Relaxed structures from a DFT study of these cases:
- an O vacancy with added N near the interface of amorphous ZrO2 on amorphous Al2O3
- an O vacancy near the interface of amorphous ZrO2 on amorphous Al2O3

They can include metastable forms and reference structures, such as a clean host or a free molecule. Learned potentials proposed many of the starting structures, and made any amorphous part.

A periodic cell (Al52NO157Zr40, net moment 1 μB), relaxed in r2SCAN:
250
Lattice="11 0 0 0 11 0 0 0 23.5601" pbc="T T T"
O 0.707 4.497 0.135
Al 3.307 7.12 0.077
Zr 0.033 6.548 0.172
Zr 4.63 2.237 0.426
Zr 1.109 9.451 0.36
O 9.601 3.089 0.5
O 3.755 5.393 0.545
O 2.305 0.135 0.563
O 7.058 7.211 0.554
Zr 8.123 1.776 0.797
O 10.068 8.279 1.034
Zr 8.01 8.901 1.025
Zr 4.471 9.974 1.049
O 1.654 7.552 1.282
O 4.372 7.762 1.43
O 8.591 10.922 1.398
O 0.839 1.934 1.65
O 7.441 4.963 1.604
O 6.304 9.805 1.754
Zr 5.37 5.791 1.885
O 4.339 1.046 1.991
O 5.003 3.654 2.027
O 10.214 5.855 2.116
Zr -0.001 3.798 2.154
O 0.731 9.827 2.369
O 6.955 1.6 2.575
O 3.312 9.852 2.73
Zr 2.067 0.59 2.752
Zr 10.619 8.093 3.043
O 1.626 4.322 3.052
O 8.485 8.935 3.103
Zr 2.973 7.921 3.288
Zr 8.307 5.352 3.401
O 3.94 6.131 3.376
O 6.65 6.698 3.4
Zr 7.446 10.775 3.446
Zr 5.192 2.357 3.597
O 9.503 3.606 3.578
O 1.225 7.116 3.923
O 3.283 1.597 4.096
O 9.083 0.77 4.178
O 6.968 3.948 4.244
O 9.385 6.976 4.4
O 6.033 9.585 4.448
O 0.968 0.767 4.453
Zr 2.703 4.946 4.59
O 4.43 3.859 4.753
Zr 7.448 7.957 4.894
Zr 8.357 2.521 5.037
O 10.873 8.997 4.962
O 6.508 1.464 5.164
O 3.431 8.377 5.233
Zr 10.401 10.87 5.523
O 1.792 3.401 5.643
O 8.439 9.737 5.632
O 7.529 6.014 5.755
Zr 2.338 1.432 5.963
Zr 5.856 4.761 6.023
Zr 10.931 7.163 6.032
O 1.627 5.931 6.101
Zr 4.789 9.539 6.147
O 4.164 0.511 6.301
O 10.012 1.983 6.302
O 10.202 5.194 6.29
O 4.207 5.953 6.349
O 6.5 8.381 6.678
O 7.693 3.478 6.756
O 1.305 10.888 6.756
Zr 0.753 4.174 7.214
O 4.865 3.377 7.314
O 1.113 8.129 7.419
Zr 5.762 1.546 7.532
Zr 2.951 6.975 7.522
Zr 8.51 5.263 7.587
Zr 7.811 9.792 7.584
O 9.927 10.509 7.573
O 9.406 7.301 7.689
O 7.782 0.897 7.771
O 1.559 2.359 7.937
O 5.819 10.45 7.902
O 6.444 5.372 8.021
O 3.752 8.819 7.985
Zr 9.569 1.709 8.305
O 10.051 3.798 8.439
Zr 0.749 9.922 8.441
O 1.577 5.565 8.491
O 4.038 1.137 8.884
Zr 5.135 4.363 9.169
O 6.213 2.59 9.343
O 4.048 6.215 9.355
O 8.431 9.338 9.468
Zr 4.331 10.185 9.529
O 10.967 0.78 9.556
O 8.591 5.573 9.644
Zr 2.262 1.838 9.801
O 3.218 3.715 9.794
O 2.203 10.548 9.759
Zr 9.5 7.474 9.872
O 0.129 8.737 10.04
O 5.777 8.6 10.113
O 8.966 2.313 10.218
Zr 2.049 5.356 10.447
O 5.894 0.074 10.641
O 0.799 3.712 10.671
Zr 9.659 4.162 10.748
O 2.297 7.373 10.698
O 10.739 6.13 11.011
Zr 4.446 7.443 11.041
Zr 5.646 2.008 11.215
Zr 7.298 9.68 11.157
O 5.488 4.152 11.335
O 3.668 9.297 11.411
Zr 10.192 0.919 11.506
O 3.726 1.62 11.477
O 8.371 7.812 11.491
Zr 1.519 9.04 11.647
O 1.318 1.471 11.783
O 8.252 0.354 11.949
N 3.332 5.821 12.22
O 5.997 6.74 12.295
O 10.905 10.149 12.299
O 10.24 2.729 12.415
Al 0.925 3.241 12.426
O 9.045 4.935 12.611
Al 5.322 5.195 12.801
Al 2.737 1.228 12.932
Al 10.45 6.267 12.872
O 6.475 1.964 13.037
O 0.873 7.538 13.044
Al 7.503 7.431 13.059
O 6.95 9.171 13.114
O 0.784 4.939 13.221
O 2.078 10.412 13.402
Al 8.076 1.154 13.619
O 2.285 2.953 13.553
Al 2.296 6.606 13.664
O 4.188 0.599 13.851
O 9.789 0.646 13.937
O 9.024 7.009 13.942
O 6.581 4.485 13.961
Al 8.322 4.345 14.146
O 3.405 8.059 14.083
Al 0.297 10.624 14.086
Al 3.527 9.941 14.431
Al 5.609 1.374 14.469
O 8.581 2.664 14.526
O 4.544 5.585 14.481
O 6.979 0.299 14.813
Al 1.59 4.082 14.873
O 6.638 7.406 14.879
Al 6.795 9.494 14.873
O 0.902 1.181 15.01
Al 4.791 7.382 15.05
Al 10.24 2.069 15.074
O 2.068 5.802 15.265
O 10.867 3.786 15.435
Al 5.51 4.407 15.39
O 5.057 9.409 15.376
O 10.861 9.597 15.44
O 5.272 2.636 15.683
O 8.473 5.139 15.825
Al 8.377 7.229 15.755
O 8.244 9.111 15.831
O 3.049 10.761 15.968
Al 2.182 1.302 16.225
O 2.418 3.149 16.183
O 10.077 6.987 16.396
O 9.743 1.182 16.536
Al 10.32 5.146 16.575
Al 9.32 10.366 16.551
O 4.265 7.115 16.726
Al 0.083 8.396 16.718
Al 2.39 6.223 17.007
O 5.874 4.852 17.068
Al 4.319 10.206 17.16
O 1.664 7.867 17.368
Al 5.59 2.258 17.46
Al 7.689 4.815 17.497
O 0.809 5.414 17.513
O 7.453 6.927 17.518
O 7.294 2.849 17.575
O 5.38 0.556 17.667
Al 8.581 1.661 17.739
Al 5.675 7.43 17.802
O 10.338 9.627 17.833
O 8.033 10.992 17.773
O 2.505 1.496 17.933
Al 2.536 3.34 17.98
O 5.549 9.154 17.986
O 9.573 4.416 18.07
O 3.226 5.09 18.138
O 2.992 10.017 18.404
O 4.455 3.07 18.619
Al 4.943 4.89 18.668
Al 6.75 10.269 18.723
Al 2.137 8.614 18.9
O 1.134 3.482 19.128
Al 0.164 5.011 19.193
O 9.181 2.038 19.329
O 7.607 5.101 19.284
O 5.359 6.541 19.276
Al 8.003 6.969 19.392
Al 10.676 10.327 19.42
Al 2.676 0.461 19.45
O 9.727 6.887 19.642
O 7.577 8.848 19.552
O 0.845 0.584 19.729
Al 8.785 3.814 19.759
O 0.696 8.96 19.864
O 6.666 0.379 20.237
O 1.116 6.204 20.169
O 3.062 7.87 20.166
Al 0.957 2.252 20.382
O 2.718 1.962 20.475
O 5.303 4.423 20.469
Al 3.944 3.178 20.602
Al 0.002 7.523 20.606
O 9.426 10.741 20.565
Al 8.233 1.232 20.674
O 10.223 4.237 20.723
O 3.731 10.6 20.757
O 7.781 2.988 21
Al 2.692 6.271 21.005
Al 5.747 6.088 21.139
O 7.268 7 21.13
Al 7.24 8.743 21.286
Al 5.262 0.257 21.439
O 2.948 4.49 21.356
Al 3.967 8.841 21.382
O 5.044 2.202 21.606
O 5.654 9.357 21.689
Al 6.36 3.45 21.831
O 4.338 6.926 21.927
O 0.417 2.394 22.088
O 0.066 8.05 22.31
Al 9.494 10.611 22.318
O 8.426 0.996 22.466
Al 10.325 3.849 22.533
O 6.418 5.07 22.551
O 8.361 9.274 22.561
O 1.956 6.34 22.666
O 9.404 5.501 22.946
O 3.111 8.905 23.04
Al 2.478 4.532 23.125
O 0.035 10.944 23.064
O 5.09 0.336 23.227
O 2.744 2.758 23.446
Al 1.247 1.519 23.479
O 6.566 2.712 23.503
Al 7.74 5.69 23.53

A periodic cell (Al52NO157Zr40, charge +1), relaxed in r2SCAN:
250
Lattice="11 0 0 0 11 0 0 0 23.5601" pbc="T T T"
O 0.68 4.502 0.132
Al 3.268 7.129 0.098
Zr 0.002 6.551 0.164
Zr 4.601 2.228 0.409
Zr 1.085 9.457 0.365
O 9.583 3.089 0.514
O 7.03 7.229 0.532
O 2.292 0.133 0.579
O 3.715 5.401 0.559
Zr 8.106 1.77 0.81
O 10.05 8.274 1.038
Zr 7.997 8.906 1.055
Zr 4.453 9.972 1.073
O 1.617 7.557 1.306
O 4.343 7.761 1.449
O 8.58 10.912 1.402
O 7.429 4.963 1.581
O 0.824 1.921 1.659
O 6.283 9.806 1.786
Zr 5.357 5.767 1.859
O 4.315 1.034 1.986
O 4.989 3.633 1.998
Zr 10.989 3.782 2.133
O 10.199 5.844 2.111
O 0.711 9.836 2.37
O 6.951 1.572 2.575
Zr 2.062 0.575 2.76
O 3.305 9.832 2.781
O 1.632 4.301 3.019
Zr 10.638 8.072 3.026
O 8.48 8.924 3.113
Zr 2.99 7.89 3.314
Zr 8.307 5.33 3.372
O 3.951 6.106 3.385
O 6.649 6.679 3.369
Zr 7.429 10.757 3.481
Zr 5.192 2.323 3.562
O 9.503 3.585 3.564
O 1.241 7.094 3.923
O 3.305 1.547 4.118
O 9.104 0.733 4.168
O 6.961 3.887 4.188
O 9.396 6.955 4.378
O 0.991 0.727 4.481
O 6.017 9.519 4.462
Zr 2.692 4.897 4.557
O 4.427 3.832 4.692
Zr 7.457 7.916 4.862
O 10.882 8.967 4.949
Zr 8.374 2.486 5.006
O 6.529 1.389 5.125
O 3.442 8.229 5.336
Zr 10.416 10.829 5.505
O 1.787 3.341 5.611
O 8.435 9.71 5.615
O 7.536 5.955 5.679
Zr 5.884 4.666 5.944
Zr 2.374 1.382 5.977
Zr 10.911 7.128 6.01
O 1.603 5.859 6.075
O 10.181 5.148 6.248
Zr 4.821 9.453 6.174
O 4.195 0.411 6.308
O 10.054 1.97 6.281
O 4.195 5.804 6.404
O 7.695 3.455 6.692
O 6.534 8.29 6.672
O 1.359 10.83 6.785
Zr 0.709 4.097 7.144
O 4.882 3.239 7.194
Zr 2.953 6.953 7.42
O 1.13 8.091 7.366
Zr 5.786 1.416 7.481
Zr 8.499 5.261 7.525
O 9.402 7.319 7.614
Zr 7.856 9.681 7.573
O 9.966 10.438 7.562
O 7.822 0.802 7.69
O 1.558 2.318 7.913
O 6.437 5.325 7.946
O 5.864 10.329 7.936
O 3.776 8.73 8.01
Zr 9.607 1.598 8.262
O 10.002 3.748 8.413
Zr 0.792 9.848 8.433
O 1.465 5.576 8.463
O 4.042 0.989 8.921
Zr 5.099 4.289 9.003
O 6.208 2.49 9.22
O 0.042 0.693 9.531
O 3.986 6.14 9.451
O 8.47 9.269 9.493
O 8.6 5.621 9.56
Zr 4.372 10.005 9.592
O 3.228 3.629 9.69
Zr 2.262 1.733 9.775
O 2.225 10.403 9.837
Zr 9.521 7.437 9.912
O 0.283 8.538 10.029
O 8.992 2.157 10.133
Zr 2.076 5.27 10.277
O 5.809 8.5 10.282
O 0.845 3.673 10.601
Zr 9.598 4.066 10.614
O 5.893 10.992 10.68
O 5.569 4.118 11.046
Zr 5.615 1.927 11.082
O 10.645 6.017 11.083
O 2.36 7.017 11.223
Zr 7.34 9.625 11.194
Zr 4.523 7.196 11.277
O 3.676 9.11 11.447
Zr 10.211 0.899 11.487
O 3.702 1.649 11.453
O 8.602 7.901 11.637
Zr 1.578 8.985 11.639
O 1.307 1.464 11.765
O 8.251 0.36 11.947
O 8.256 4.419 12.117
O 6.347 6.566 12.169
O 10.221 2.8 12.292
Al 6.555 4.827 12.265
O 10.962 10.127 12.281
Al 0.927 3.231 12.366
Al 10.727 6.293 12.849
Al 2.744 1.262 12.921
O 6.474 2.13 12.911
N 3.799 6.025 13.025
Al 7.633 7.369 13.125
O 0.791 4.884 13.191
O 0.879 7.608 13.223
O 7.009 9.111 13.155
O 2.105 10.515 13.416
Al 8.12 1.355 13.515
O 2.236 2.928 13.561
O 9.099 6.276 13.679
O 4.246 0.67 13.812
O 9.845 0.78 13.841
Al 2.382 6.858 13.886
O 6.641 4.6 14.026
Al 0.32 10.701 14.074
Al 8.419 4.552 14.153
Al 5.63 1.549 14.379
O 4.51 5.932 14.446
O 3.353 8.299 14.354
O 8.648 2.828 14.466
Al 3.558 10.091 14.48
O 7.03 0.482 14.704
Al 1.57 4.138 14.839
Al 6.874 9.706 14.824
O 6.782 7.351 14.896
O 0.859 1.227 15.097
Al 10.236 2.151 15.091
Al 4.877 7.634 15.148
Al 5.435 4.606 15.274
O 2.011 5.861 15.326
O 10.843 3.883 15.447
O 5.191 9.513 15.382
O 10.814 9.677 15.418
O 5.209 2.821 15.55
O 8.232 9.196 15.831
O 8.42 5.218 15.958
O 3.088 10.881 15.99
Al 8.195 7.33 16.085
O 2.39 3.236 16.193
Al 2.171 1.39 16.251
O 9.975 7.095 16.37
O 9.63 1.243 16.496
Al 10.233 5.204 16.609
Al 9.321 10.439 16.551
Al 0.048 8.472 16.693
O 4.348 7.268 16.791
O 5.817 4.895 17.027
Al 2.248 6.269 17.058
Al 4.312 10.365 17.233
Al 5.486 2.431 17.337
O 1.621 7.942 17.363
O 5.309 0.754 17.518
O 7.229 2.868 17.518
Al 7.626 4.677 17.493
O 0.69 5.524 17.563
Al 8.489 1.671 17.739
O 7.348 7.142 17.66
O 10.33 9.7 17.827
O 8.006 10.988 17.8
O 2.449 1.57 17.961
Al 2.504 3.411 17.996
Al 5.604 7.609 17.966
O 9.545 4.38 18.099
O 3.163 5.198 18.143
O 5.508 9.335 18.149
O 2.942 10.093 18.413
O 4.384 3.177 18.588
Al 4.888 4.986 18.647
Al 2.101 8.679 18.906
Al 6.848 10.247 18.866
O 1.114 3.559 19.146
Al 0.095 5.063 19.233
O 7.562 5.109 19.241
O 9.09 2.056 19.321
O 5.302 6.598 19.352
Al 10.651 10.384 19.431
Al 2.632 0.522 19.474
Al 7.97 6.951 19.451
O 9.705 6.844 19.658
O 7.609 8.837 19.67
O 0.807 0.644 19.751
Al 8.761 3.831 19.769
O 0.645 8.995 19.861
O 1.084 6.238 20.194
O 3.018 7.917 20.172
O 6.649 0.413 20.268
Al 0.936 2.321 20.395
O 2.694 2.015 20.488
O 5.298 4.442 20.462
Al 3.93 3.22 20.596
Al 10.969 7.554 20.61
O 9.397 10.776 20.574
Al 8.211 1.27 20.708
O 10.199 4.235 20.738
O 3.691 10.634 20.779
O 7.78 3.034 21.047
Al 2.656 6.308 21.019
Al 5.681 6.088 21.185
O 7.239 6.953 21.183
Al 5.231 0.272 21.447
O 2.937 4.528 21.361
Al 7.207 8.698 21.383
Al 3.923 8.872 21.398
O 5.016 2.22 21.609
O 5.621 9.358 21.687
Al 6.333 3.46 21.853
O 4.287 6.952 21.948
O 0.391 2.407 22.101
O 0.034 8.071 22.312
Al 9.476 10.618 22.327
O 8.409 1.002 22.484
Al 10.292 3.849 22.545
O 6.33 5.068 22.606
O 8.351 9.278 22.591
O 1.92 6.356 22.682
O 9.372 5.504 22.941
Al 2.45 4.54 23.127
O 3.079 8.915 23.062
O 0.022 10.955 23.064
O 5.07 0.326 23.232
O 2.716 2.764 23.444
Al 1.225 1.517 23.482
O 6.546 2.693 23.507
Al 7.706 5.708 23.51

A periodic cell (Al52NO157Zr40, charge +2, net moment 1 μB), relaxed in r2SCAN:
250
Lattice="11 0 0 0 11 0 0 0 23.5601" pbc="T T T"
Al 3.303 7.073 0.107
O 0.695 4.464 0.168
Zr 0.016 6.514 0.18
Zr 4.603 2.159 0.371
O 7.094 7.272 0.441
Zr 1.104 9.406 0.356
O 9.585 3.072 0.526
O 2.299 0.096 0.55
O 3.717 5.342 0.574
Zr 8.124 1.749 0.805
O 10.102 8.237 1.063
Zr 8.059 8.889 1.069
Zr 4.519 9.911 1.077
O 1.627 7.512 1.375
O 8.631 10.908 1.433
O 7.428 4.989 1.546
O 4.38 7.671 1.468
O 0.835 1.887 1.64
O 6.339 9.775 1.784
O 4.367 0.965 1.948
Zr 5.339 5.685 1.888
O 4.991 3.568 1.976
O 10.24 5.821 2.134
Zr 0.019 3.735 2.161
O 0.73 9.809 2.373
O 6.996 1.552 2.585
Zr 2.061 0.491 2.693
O 3.319 9.755 2.731
Zr 10.71 7.995 3.054
O 8.545 8.911 3.123
O 1.564 4.158 3.254
Zr 8.319 5.339 3.327
O 6.67 6.704 3.331
Zr 3.034 7.812 3.313
O 3.949 6.004 3.43
Zr 5.234 2.27 3.512
O 9.493 3.583 3.54
Zr 7.541 10.759 3.49
O 1.314 7.001 4.025
O 3.384 1.368 4.058
O 6.949 3.9 4.118
O 9.172 0.793 4.204
O 1.009 0.751 4.42
O 9.407 6.942 4.381
O 6.065 9.557 4.429
O 4.378 3.71 4.666
Zr 2.665 4.869 4.733
Zr 7.473 7.927 4.838
Zr 8.428 2.533 5.031
O 10.932 8.926 4.965
O 6.602 1.382 5.147
O 3.52 8.308 5.311
Zr 10.491 10.801 5.471
O 8.46 9.761 5.565
O 7.457 5.99 5.656
Zr 2.478 1.341 5.831
Zr 5.84 4.652 5.827
O 1.922 3.267 5.948
Zr 10.873 7.079 6.091
Zr 4.904 9.564 6.143
O 9.975 5.095 6.172
O 4.129 5.776 6.247
O 10.088 2.128 6.339
O 1.496 5.744 6.302
O 4.283 0.514 6.396
O 7.478 3.447 6.632
O 6.554 8.375 6.671
O 1.439 10.87 6.741
O 4.886 3.25 7.139
Zr 0.371 3.972 7.128
Zr 3.071 7.104 7.294
Zr 6.012 1.567 7.379
O 1.146 8.069 7.41
Zr 8.359 5.333 7.514
O 9.336 7.423 7.526
Zr 7.948 9.714 7.542
O 10.072 10.416 7.476
O 7.985 0.843 7.724
O 6.323 5.408 7.896
O 5.96 10.481 7.943
O 3.785 8.92 7.961
O 0.852 2.228 8.312
Zr 9.762 1.561 8.406
O 9.463 3.677 8.382
Zr 0.901 9.867 8.41
O 0.294 5.377 8.673
Zr 5.027 4.307 8.882
O 4.209 1.317 9.13
O 2.971 3.803 9.136
O 6.363 2.627 9.192
O 3.947 6.286 9.232
O 8.567 5.837 9.523
O 8.531 9.315 9.485
Zr 4.379 10.217 9.485
O 2.299 10.791 9.602
O 10.761 0.168 9.69
Zr 2.243 1.906 9.794
Zr 1.906 5.405 9.846
Zr 9.612 7.539 9.915
O 0.533 8.499 10.127
O 5.84 8.602 10.117
O 9.508 2.268 10.437
Zr 9.696 4.321 10.406
O 0.822 3.769 10.671
O 5.79 0.025 10.845
Zr 5.509 2.002 10.942
O 5.471 4.225 10.938
Zr 4.601 7.285 10.935
O 10.614 6.137 11.2
O 3.557 9.099 11.15
Zr 7.343 9.677 11.154
O 2.44 6.911 11.303
Zr 10.301 0.716 11.526
O 3.555 1.997 11.516
O 8.555 7.95 11.597
O 2.885 4.765 11.789
O 8.271 0.379 11.887
O 1.168 1.652 11.881
O 8.309 4.417 11.948
Zr 1.571 8.862 11.899
Al 6.59 4.83 12.129
O 6.258 6.593 12.08
Al 1.488 3.629 12.316
N 3.147 6.043 12.277
O 10.95 9.973 12.441
O 6.438 2.199 12.788
Al 2.705 1.339 12.981
Al 10.728 6.25 12.97
Al 7.57 7.391 13.075
O 6.973 9.139 13.114
O 0.518 4.697 13.343
O 1.025 7.45 13.342
Al 8.085 1.444 13.382
O 2.109 10.549 13.404
O 9.931 0.947 13.699
O 2.304 2.951 13.742
O 9.041 6.309 13.666
O 4.238 0.697 13.767
O 6.605 4.683 13.922
Al 2.677 6.665 14.048
O 3.502 8.277 14.086
Al 0.328 10.739 14.146
Al 8.366 4.635 14.156
Al 5.613 1.633 14.291
O 8.722 2.915 14.262
Al 3.608 10.098 14.441
O 7.039 0.566 14.593
O 4.349 5.96 14.64
Al 6.858 9.801 14.762
O 6.77 7.321 14.851
Al 1.47 4.028 14.995
Al 10.203 2.172 15.101
O 0.821 1.208 15.182
Al 5.402 4.7 15.236
Al 4.936 7.629 15.154
O 5.198 9.548 15.341
O 1.913 5.766 15.382
O 10.75 9.68 15.414
O 5.214 2.909 15.456
O 10.791 3.807 15.634
O 8.171 9.22 15.79
O 8.373 5.198 15.954
O 3.024 10.781 15.962
Al 8.151 7.354 16.07
Al 2.169 1.317 16.313
O 2.366 3.166 16.289
O 9.474 1.221 16.401
O 9.929 7.093 16.358
Al 9.26 10.421 16.563
Al 10.161 5.191 16.668
Al 0.013 8.464 16.688
O 4.361 7.467 16.816
O 5.789 4.912 17.028
Al 2.128 6.208 17.112
Al 5.429 2.471 17.242
Al 4.322 10.324 17.199
O 5.212 0.801 17.274
O 1.587 7.917 17.345
O 7.176 2.858 17.486
Al 7.575 4.657 17.499
O 0.594 5.528 17.638
Al 8.413 1.651 17.727
O 7.343 7.168 17.665
O 10.302 9.698 17.819
O 7.979 10.957 17.826
O 2.434 1.5 18.015
Al 5.609 7.662 18.006
Al 2.499 3.349 18.061
O 9.467 4.353 18.114
O 3.126 5.202 18.162
O 5.551 9.399 18.202
O 2.966 10.048 18.417
O 4.359 3.17 18.569
Al 4.862 4.994 18.64
Al 2.11 8.639 18.893
Al 6.929 10.175 18.957
O 1.085 3.532 19.174
O 7.516 5.095 19.247
O 9.05 2.034 19.295
Al 0.05 5.04 19.301
O 5.298 6.603 19.36
Al 10.652 10.352 19.43
Al 2.639 0.461 19.505
Al 7.974 6.907 19.467
O 9.711 6.777 19.68
O 7.658 8.771 19.737
O 0.813 0.592 19.792
Al 8.721 3.806 19.766
O 0.633 8.947 19.831
O 1.071 6.192 20.247
O 2.999 7.879 20.187
O 6.656 0.385 20.281
Al 0.942 2.276 20.407
O 2.701 1.981 20.494
O 5.277 4.42 20.451
Al 3.93 3.194 20.604
Al 10.97 7.525 20.624
O 9.391 10.761 20.556
Al 8.211 1.255 20.709
O 10.153 4.199 20.753
O 3.69 10.586 20.801
O 7.755 3.004 21.041
Al 2.65 6.272 21.04
Al 5.677 6.05 21.179
O 7.258 6.881 21.212
Al 5.242 0.217 21.441
O 2.93 4.492 21.374
Al 3.928 8.821 21.408
Al 7.228 8.619 21.456
O 5.013 2.186 21.611
O 5.635 9.299 21.674
Al 6.324 3.428 21.865
O 4.287 6.909 21.955
O 0.387 2.387 22.104
O 0.067 8.05 22.325
Al 9.502 10.607 22.308
O 8.441 0.99 22.481
Al 10.289 3.822 22.56
O 6.31 5.034 22.611
O 8.396 9.268 22.6
O 1.931 6.322 22.717
O 9.391 5.484 22.952
Al 2.453 4.493 23.136
O 3.103 8.857 23.088
O 0.047 10.918 23.051
O 5.098 0.266 23.214
O 2.718 2.718 23.436
Al 1.225 1.478 23.465
O 6.548 2.653 23.509
Al 7.7 5.721 23.458
